{"formula": "monoclinic zirconium oxide", "case": "H–vacancy complex (H_i–V_O), charge -2, spin 1/2, on the O site with 4 Zr at a mean 2.21 Å, about C1 symmetry, nucleus: Zr with 1 H at 2.07 Å and 6 O at 2.07 to 2.31 Å, 3.27 Å from the atom with the most spin", "xc": "r²SCAN on HSE06 geometries", "remark": "hardly checked against measurements for such a metal; the orbital term is left out, and may be large; the isotropic part lacks core polarization; in a test radical the isotropic part was over 25% off the all-electron value", "axial ⁹¹Zr hyperfine coupling b (A∥ = a + 2b) [MHz]": 4.05}
{"formula": "ordered Hf0.5Zr0.5O2", "sg": "Pc, no. 7", "case": "Fe replacing Hf (FeHf), polar orthorhombic phase, Hf and Zr in alternate (001) planes, charge -1, spin 5/2, about C1 symmetry, nucleus: Zr with 7 O at 2.02 to 2.29 Å, 3.59 Å from the atom with the most spin", "xc": "DD-PBE0 on HSE06 geometries", "remark": "hardly checked against measurements for such a metal; the isotropic part lacks core polarization", "axial ⁹¹Zr hyperfine coupling b (A∥ = a + 2b) [MHz]": -0.31}